Calculated properties

formula  space group  system  theory  remark  result
InGaZnO4  P2/m  F on O's site next to W on In's site, with its cations ordered, on the In site with 6 O neighbours at a mean 2.19 Å and the O site with 1 Ga + 3 In neighbours at a mean 2.15 Å, net spin 1 μB at charge +3 and 2 μB at charge +2  HSE  the pair isn't bound at some charges; from an extrapolated curve; such values missed their lab check  relaxation energy (charge +2, from the geometry of charge +3) 1.01 eV; Huang Rhys factor (charge +2, from the geometry of charge +3) 37
the gas-phase protolysis WCl2F4 + HCl → WCl3F3 + HF  -  -  CCSD(T)//ωB97X-D3(BJ)  the same calculation in ωB97M-V missed its lab check on transition metals' reaction enthalpies  reaction enthalpy at 298 K 32.0 kJ/mol
the gas-phase dissociative ionization e⁻ + Mg(SiMe3)Cl → Mg(SiMe3) + Cl⁺ + 2 e⁻  -  -  ωB97M-V//ωB97X-D3(BJ)  not checked against measurements  thermochemical threshold energy at 0 K 17.94 eV
(101) surface of α-cristobalite SiO2 with a single-silanol density of 4.9 nm⁻²  -  C atom (bonded to 3 C and Y; one of 3 alike) of intact adsorbed Y(EtCp)3, coverage 0.61 per nm²  PBEsol ΔSCF on r2SCAN+rVV10 geometries  not checked against measurements  core-level C 1s binding-energy shift (relative to C bonded to 3 C and Y in gaseous Y(EtCp)3) -0.53 eV
monoclinic HfO2  P21/c  Ag on Hf's site, charge -2, spin 1/2, about C1 symmetry, nucleus: O with 3 Hf at 2.13 to 2.19 Å and 1 Ag at 2.23 Å, 2.23 Å from the atom with the most spin  r2SCAN on HSE06 geometries  -  quadrupole coupling eQVzz/h of ¹⁷O -1.55 MHz; net spin on the atom (in its Voronoi cell) 0.117 electrons
SnS-structured monolayer SnTe  -  at +1% biaxial strain, in a form that is relaxed from a start with the two planes slid opposite ways, and the metals close together between the chalcogens, on the polar form's lattice  r²SCAN  not checked against measurements  energy relative to the polar form 134.91 meV per 4-atom cell
SnO2(110) (rutile, initially clean) following 1:2 O-to-F exchange of 1.6 O/nm²  -  reaction O(surface) + 2 HF(g) → 2 F(surface) + H2O(g), 1.29 nm² cell  rev-vdW-DF2//r2SCAN+rVV10  not checked against measurements; sensitive to the slab's thickness  mean reaction energy (from zero up to this coverage) -1.84 eV; mean reaction energy (from 0.8 per nm² up to this coverage) -1.88 eV
vacancy-compensated Sr-doped Hf0.5Zr0.5O2 in the antipolar Pbca structure, 6.25% Sr on cation sites, 3.12% V_O on O sites  -  clamped to the polar phase's (001) plane at 0% biaxial strain, in its own lowest orientation, one quasi-random Hf15Zr15Sr2O62 cell  HSE06 on r2SCAN+rVV10 geometries  not checked against measurements  computed band gap (counting any defect levels) 5.5 eV
W/o-Hf0.5Zr0.5O2/W stack in short circuit ((001)-oriented Pca2_1 film, (110)-oriented metal)  -  8 cation planes thick, ordered alloy, bcc W strained to fit the film, single domain, polarization counted from cubic fluorite, with Sn in place of all the outermost cations at its top interface, polarized away from the top interface  RPBE on r2SCAN+rVV10 geometries  not checked against measurements; an interface reacted  out-of-plane electric field in the film (negative if it opposes the polarization) -1.3 MV/cm
rhombohedral LaAlO3  R-3c  N on O's site next to a vacancy of O, charge -1  r²SCAN  -  Bader charge of O (one atom 3.0 Å from the defect's centre) -1.58 e; Bader charge of Al (one atom 3.1 Å from the defect's centre) 1.94 e; Bader charge of O (one atom 3.1 Å from the defect's centre) -1.57 e; Bader charge of La (one atom 3.4 Å from the defect's centre) 2.10 e; Bader charge of La (one atom 3.5 Å from the defect's centre, the lower in value of 2 sorts there) 2.04 e; Bader charge of La (one atom 3.5 Å from the defect's centre, the higher in value of 2 sorts there) 2.10 e
the aqueous conversion of [Co(SO4)(OH)(H2O)4] (octahedral, singlet, ligand bound by 1 sulfuryl O) to [Co(SO4)(OH)(H2O)3] (octahedral, quintet, ligand bound by 2 sulfuryl O)  -  balanced by liquid water; ligand, in any protonation state: sulfate  r2SCAN-D4/SMD//B3LYP-D4 with no outer waters  not checked against measurements  standard Gibbs energy change at 25 °C 10.0 kJ/mol
[Cd(C3H4N2)2(H2O)4]²⁺ in aqueous solution  -  octahedral, singlet, ligand bound by 2 ring N, protonated at ring N ×2; ligand, in any protonation state: imidazole  ωB97M-V/SMD//B3LYP-D4 with 12 explicit outer waters  -  total intrinsic atomic orbital charge on the outer waters 0.54 e
a-InGaO (In:Ga = 1:2)  -  In atom (neighbours O at 2.04, 2.12, 2.15 and 2.30 Å; H at 1.81 Å; nearest metal Ga at 3.25 Å; 1.81 Å from the defect) at interstitial H (charge -1; as H on metal; nearest metals In at 1.8 Å, In at 1.9 Å, Ga at 2.6 Å, Ga at 3.0 Å and Ga at 3.1 Å)  LAK on r2SCAN geometries  such values missed their lab check, which had only other elements; a learned potential made the glass; usually not the lowest form at this charge; includes a lasting rearrangement of the glass  quadrupole coupling C_Q of ¹¹⁵In -302 MHz; field-gradient asymmetry η 0.51
SiH2Cl2* → SiHCl2* + H* over Si-terminated NbSi2(10-12) in the presence of 7.8 CH3 per nm²  -  1.53 nm² cell  harmonic transition-state theory on RPBE//rev-vdW-DF2  the surface itself rearranges; the layer rearranges into a higher form than its reference, and a lower one may exist; may include a further rebuilding of the surface; the barrier may be far too high, as the top wasn't joined to the reactant; no saddle, as the path falls straight to the products  log10 of the backward rate constant in s⁻¹ (300 °C, per site at unit coverages) -2.0
diamond (C)  -  defect pair of a substitutional S atom and a substitutional S atom (SC–SC), in its lowest form at each charge  HSE  -  relaxation volume (charge 0) 15.3 Å³; slope of the formation energy with tensile biaxial strain in the (001) plane (charge 0) -791 meV/%; slope of the formation energy with tensile strain under uniaxial stress along [110] (charge 0, minimum over orientations) -540 meV/%; slope of the formation energy with tensile strain under uniaxial stress along [110] (charge 0, maximum over orientations) -243 meV/%
clean (100) facet of TiC  -  ordered monolayer of the phosphonic acid C8H19O3P (R-PO(OH)2 → RPO3H* + ½ H2, R = octyl), 3.06 molecules per nm², 2 per cell  rev-vdW-DF2  not checked against measurements  reaction energy per molecule (from the uncoated surface and the gas, negative if favourable) -2.23 eV; reaction energy per area (from the uncoated surface and the gas, negative if favourable) -6.8 eV/nm²; work function of the uncoated surface 4.69 eV
the reaction Mo(NH3)P(PF3)3* → Mo(NH3)(PF3)3* + P* on Mo/N-terminated β-Mo2N(001)  -  -  optB88-vdW//rev-vdW-DF2  this method puts whole depositions too far uphill  reaction energy (each species adsorbed separately) -0.48 eV
amorphous InGaZnO_x (In/Ga/Zn molar ratio 1/2/1)  -  O atom (bonded to 1 In, 1 Ga and 1 Zn; 2.73 Å from the defect) at an O vacancy holding one H (charge -1; as H on metal; the missing O was bonded to 1 In, 1 Ga and 1 Zn; nearest metals Ga at 1.8 Å, Zn at 2.1 Å, In at 2.6 Å, Zn at 3.0 Å and Ga at 3.2 Å)  r²SCAN  such values missed their lab check; a learned potential made the glass; it may ionize in a larger cell; metals trap two of the electrons, and in HSE06 such forms are almost never as stable as charge +1  quadrupole coupling C_Q of ¹⁷O 4.86 MHz; field-gradient asymmetry η 0.40
TiN(111) capped by a complete O layer occupying the sites the next N layer would take, one O in three bearing H  -  band of the antisymmetric Mo-O stretch of O bonded to Mo (one mode per cell) at the reacting site after the step O-H* + MoO2Cl2 → O-MoO2Cl* + HCl, 0.9 nm² cell  GGA-PBEsol  such values missed their lab check in r2SCAN+rVV10; an idealized termination; the product may have lower forms  harmonic wavenumber 937 cm-1
missing Si atom close to the Si3N4/Si(001) heterointerface  -  9.3 Å into the Si from interface 1, at a site bonded to 4 Si, Fermi level at the VBM of Si, against Si  HSE  one site in one model; not checked against measurements  formation energy (charge +2) 4.00 eV; formation energy (charge +1) 3.88 eV
amorphous In-Ga-Zn oxide (In:Ga:Zn = 5:1:6)  -  O atom (bonded to 3 In and 1 Zn; 2.52 Å from the defect) at an O vacancy (charge +2; the missing O was bonded to 3 In; nearest metals In at 2.1 Å, In at 2.3 Å, In at 2.4 Å, In at 3.0 Å and In at 3.2 Å)  r²SCAN  such values missed their lab check; a learned potential made the glass  quadrupole coupling C_Q of ¹⁷O -2.73 MHz; field-gradient asymmetry η 0.69
bare (110) face of GaAs  -  surface Ga atom (bonded to 3 As, and to N of the adsorbate; 0.4 Å below the adsorbate-free surface's top heavy atom) beside intact adsorbed NH3, coverage 0.74 per nm²  PBEsol ΔSCF on r2SCAN+rVV10 geometries  its lab check passed, but had no case like this  core-level Ga 2p3/2 binding-energy shift (relative to the substrate's own line) 0.08 eV
wurtzite-type ZnO with calcium substituted on 8.33% of the cation sites  -  (0001) film at -2% biaxial strain, one quasi-random Zn44Ca4O48 cell, uniform polarization reversal through the layered hexagonal structure  HSE06 on r2SCAN+rVV10 geometries  -  computed band gap (at the transition state) 2.8 eV
an As dangling bond (backed by two Ga and one Al) near the interface of Al2O3 on As-terminated GaAs(001)  -  1.0 Å into the GaAs from interface 2, the lower As-terminated (001) face of GaAs against Al2O3, total charge 0, reaction: As-H + H2O → As-OH + H2  RPBE  one path at one site in one model; not checked against measurements  reaction energy (final less initial state) -0.31 eV